Calculated properties

Calculations on KScBi2O6 [R3] with TM yield a hole effective mass mh* harmonically averaged over directions of 1.129 m0.